First-principles data

| Crystal | Space group | System | Functional | Remark | Result |
|---|---|---|---|---|---|
| Si(100)-(2×1) with coadsorbed OH and H (one pair per dimer, all OH along one edge of the dimer row) | - | band of the Si-O stretch of OH bonded to Si (mixed with the motion of the slab's own bonds; 4 modes per cell), 1.2 nm² cell | PBEsol | - | average bond length for the stretching mode 1.677 Å |
| dissociation of adsorbed Mo(cyclo[CCHCHCHCH])(CO)2(NO) into Mo(CO)2(NO)* and cyclo[CCHCHCHCH]* on Mo(321) | - | - | harmonic transition-state theory on optB88-vdW//rev-vdW-DF2 | the same calculation in rev-vdW-DF2 missed its lab check on barriers; an adsorbate's ring lies on the surface, and has nearly left its metal | decadic logarithm of the forward rate coefficient in s⁻¹ at 200 °C 0.1; decadic logarithm of the forward rate coefficient in s⁻¹ at 300 °C 2.4; decadic logarithm of the forward rate coefficient in s⁻¹ at 400 °C 4.0 |
| COOH on Rh(211) with 1.7 hfac nm⁻² preadsorbed | - | 1.78 nm² cell, hfac: hexafluoroacetylacetonate | rev-vdW-DF2 | this method missed its lab check on clean surfaces; the layer has a lower arrangement that the search missed; the search may have missed a lower arrangement of the layer; the clean surface's cell may differ in width | E_ads − E_ads(clean surface), positive if weaker -0.24 eV |
| ferroelectric orthorhombic HfO2 | - | N_O–Al_Hf complex, charge +3, spin 1/2, on the O site with 3 Hf at a mean 2.10 Å, about C1 symmetry, nucleus: Hf with 7 O at 2.08 to 2.28 Å, 3.01 Å from the atom with the most spin | r2SCAN on HSE06 geometries | the electron may be partly the host's own | Voronoi spin population of the atom 0.002 electrons |
| gas-phase dissociative ionization e⁻ + Ru(CO)3(NCMe) → Ru(CO)2(NCMe)⁺ (rearranged) + CO + 2 e⁻ | - | NCMe: acetonitrile | PBE0-D3(BJ)//ωB97X-D3(BJ) | not checked against measurements | 0 K thermochemical limit for the reaction 8.13 eV |
| uncovered (0001) face of ruthenium | - | gain peak (mostly the antisymmetric deformation of CH3 bonded to N; the 3rd highest in wavenumber of 3 such) in the infrared difference spectrum (after less before, reacting groups only, field normal to the surface, 20 cm-1 line width) of the step Hf(NMe2)4 → Hf(NMe2)3* + NMe2*, 1.0 nm² cell | r2SCAN+rVV10 | such values missed their lab check in r2SCAN+rVV10; the product may have lower forms | ν̃_harm 1419 1/cm |
| W at the coincidence interface of Ir(111) with TiN(001) | - | one solute atom per 1.02 nm², matched at 16:11 surface cells, rotated by 4.3°, TiN strained by 3.6% and 0.3% | PBEsol | the same calculation in r2SCAN missed its lab check; an idealized interface, with no sites tried inside the TiN | Rice-Wang strengthening energy per solute atom (positive = strengthening, negative = embrittling), solute remaining on the Ir surface -0.12 eV |
| gas-phase CH3CH2I activation by Rh(CH2CHCH2)(CO)2 through oxidative addition to yield Rh(CH2CHCH2)(C2H5)I(CO)2 | - | - | ωB97X-D3(BJ) | the path may end in a higher isomer of the product | C···I distance for the cleaved bond in the product 4.83 Å; MBO(C···I) for the cleaved bond in the product 0.10 |
| indium gallium oxide (amorphous, 1 In per 5 Ga) | - | O atom (bonded to 3 Ga; 2.76 Å from the defect) at an O vacancy with two H 4.2 and 7.2 Å away (charge +2; as one H on metal and a hydroxyl; the missing O was bonded to 3 Ga; the metals nearest to the vacant site are Ga at 1.9 Å, Ga at 2.2 Å, Ga at 2.3 Å, Ga at 3.0 Å and Ga at 3.0 Å) | r2SCAN | not checked against measurements; a learned potential made the glass; without the cell's charged background, about 0.2 eV higher per unit of positive charge; with the core hole its sign may differ | initial-state O 1s core-level binding energy shift relative to the O average in the defect-free film 0.16 eV; initial-state O 1s core-level binding energy shift relative to the same atom in the defect-free structure 0.21 eV |
| amorphous In-Ga-Zn oxide (In:Ga:Zn = 5:1:3) | - | Ga atom (bonded to 4 O at 1.81 to 1.89 Å) (the higher in coupling of 2 such), defect-free, quenched sample 5 | HSE06 on r2SCAN geometries | such values missed their lab check; a learned potential made the glass | ⁷¹Ga C_Q -10.2 MHz |
| GaP | - | Te_P–Mg_Ga complex, charge 0, atom: Te with 3 Ga at 2.61 Å and 1 Mg at 2.72 Å, part of the defect | PBEsol ΔSCF on r2SCAN geometries | such values missed their lab check, which had only other elements; one k-point can split like atoms by about 0.3 eV | ΔE_B(Te 3d) relative to Te_P (q = +1) -0.52 eV |
| GaN(0001), with NH2 on three in four of the top Ga atoms and NH3 on the rest | - | C atom (in C2H3O2, which has no bond to the surface; bonded to 3 H and C) of reacted acetic acid (split into C2H3O2 (with no bond to the surface) and H (on N)), coverage 0.95 per nm² | r2SCAN on r2SCAN+rVV10 geometries | the slab has an unscreened polarization field; other products may be lower | C Bader charge (ground state) 0.02 e; Bader charge of C with the core hole (hole charge included) -1.07 e; gain in QTAIM electron population of the adsorbate due to the core hole (exaggerates the charge transfer) 0.09 |
| H interstitial near the polar-face interfaces of SiO2 on 4H-SiC, model 3 | - | 5.0 Å into the amorphous SiO2 from interface 1, the Si face, (0001), of 4H-SiC against SiO2, bonded to 1 O at charge +1, bonded to 1 Si at charge -1 | HSE06 | one site in one model; this method missed its lab check | disproportionation energy U_eff for 2 D^q → D^(q+1) + D^(q−1), q = 0 -1.16 eV |
| ordered Hf0.5Zr0.5O2 | Pc | Sr_Hf–Mg_Hf complex, polar orthorhombic phase, Hf and Zr in alternate (001) planes, charge -1, spin 1/2, about C1 symmetry, nucleus: Zr with 7 O at 2.04 to 2.50 Å, 3.46 Å from the atom with the most spin | HSE06 | this charge is never the stable one; the isotropic part is numerically unsure by about 3 MHz; the isotropic part lacks core polarization | isotropic component of the ⁹¹Zr hyperfine tensor 4.95 MHz |
| Al2SbAs | P-4m2 | Zn on Al's site, an ordered alloy | DD-RSH-CAM | - | nearest-neighbor Zn-As distance (charge state 0) 2.48 Å; off-center displacement of Zn (charge state 0) 0.12 Å; nearest-neighbor Zn-As distance (charge state -1) 2.51 Å; off-center displacement of Zn (charge state -1) 0.03 Å |
| ordered Ga0.875Al0.125As | F-43m | point defect Re_Al, an ordered alloy | DD-RSH-CAM | spin-orbit coupling matters here, and is left out; less sure for a partly filled d or f shell | trap level E_t − E_v (0/+) 0.33 eV; trap depth E_c − E_t (0/+) 1.38 eV |
| breaking of the Ge–H bond in GeH3-H by HF plus H3O⁺ in water | - | 3 further explicit waters, etchant at 1 mol/L, its parts already together, direct path with no adduct | r2SCAN-D4/SMD//B3LYP-D4 | this method missed its lab check; ωB97M-V's barriers for Ge and SiGe are far above those from measured etch rates | overall free-energy barrier ΔG‡ (25 °C, largest climb from the reactants or any earlier minimum) 119.9 kJ/mol; decadic logarithm of the Eyring–Polanyi rate per bond in s⁻¹ at 25 °C with the pre-formed etchant complex at 1 mol dm⁻³ -8.2 |
| Ge(100)-(2×1) with coadsorbed SH and H (one pair per dimer, all SH along one edge of the dimer row) | - | band of the Ge-S stretch of SH bonded to Ge (3 modes per cell) at the reacting site before the step S-H* + Hf(NMe2)4 → S-Hf(NMe2)3* + HNMe2, 1.3 nm² cell | PBEsol | not checked against measurements | integrated IR absorption intensity per cell, polarised along the surface normal 15 km/mol |
| amorphous In-Zn oxide (In:Zn = 5:1) | - | O atom (bonded to 3 In; 2.57 Å from the defect) at an O vacancy holding one H (charge -1; as H on metal; the missing O was bonded to 4 In; nearest metals In at 2.0 Å, In at 2.2 Å, In at 2.3 Å, In at 2.4 Å and Zn at 3.3 Å) | LAK on r2SCAN geometries | such values missed their lab check; a learned potential made the glass; it may ionize in a larger cell; metals trap two of the electrons, and in HSE06 such forms are almost never as stable as charge +1 | nuclear quadrupole coupling constant C_Q of ¹⁷O 1.93 MHz |
| indium zinc oxide (amorphous, 1 In per 2 Zn) | - | Zn atom (neighbours O at 1.94, 2.04 and 2.05 Å; H at 1.61 Å; nearest metal Zn at 3.05 Å; 1.61 Å from the defect) at two interstitial H from a split H2 (charge 0; as one H on metal and a hydroxyl; the metals nearest to either H are Zn at 1.6 Å, Zn at 2.4 Å, Zn at 2.4 Å, Zn at 2.5 Å and In at 2.6 Å) | LAK on r2SCAN geometries | such values missed their lab check; a learned potential made the glass | C_Q(⁶⁷Zn) -17.9 MHz; electric field gradient asymmetry parameter 0.66 |
| gas-phase dissociative electron attachment e⁻ + Sn(MeCp)2 → Sn(MeCp) + MeCp⁻ | - | - | ωB97M-V//ωB97X-D3(BJ) | not checked against measurements | 0 K thermochemical limit for the reaction 1.07 eV |
| beta-Si3N4 | - | Ti_Si–Mg_Si complex, net spin 0 μB at charge 0 and 1 μB at charge -1, in a metastable form at charge -1 | r2SCAN | the spin is unsure; one vibration describes it poorly; such values missed their lab check | effective phonon energy at charge 0, 0/-1 configuration coordinate 83 meV; Huang-Rhys parameter for charge state -1, from the relaxed geometry of charge state 0 88; effective phonon energy at charge -1, 0/-1 configuration coordinate 34 meV; photoluminescence linewidth at 0 K for recombination of a conduction-band electron with the defect in charge state 0 0.71 eV |
| unsupported (001) nanosheet comprising 6 cationic layers of m-Hf0.5Zr0.5O2 (P21/c) | - | Hf and Zr in alternate planes, 2×1 cell, bare, doped with 2 Nd for Hf and 1 O vacancy per 53 Å² cell, dopants in the outermost cation layer at the face with the lower vacuum level before doping | r2SCAN+rVV10 | not checked against measurements; includes a lasting rearrangement of the host; the k-mesh can miss a band edge; 4f levels left out | ionisation energy at the face with the higher vacuum level before doping 8.11 eV; ionization energy of the face with the lower pre-doping vacuum level 6.20 eV; electron affinity of the surface that had the higher vacuum level before doping 3.76 eV; χ at the face whose vacuum level was lower before doping 1.85 eV; computed VBM–CBM gap (counting any surface states) 4.35 eV |
| gas-phase CH3OH activation by IrCl(CO)2 through oxidative addition to yield IrH(CH3O)Cl(CO)2 | - | - | r2SCAN-D4//ωB97X-D3(BJ) | the same calculation in ωB97M-V missed its lab check on activation energies | enthalpy of the singlet transition state relative to the separated reactants at 298 K 13.1 kJ/mol |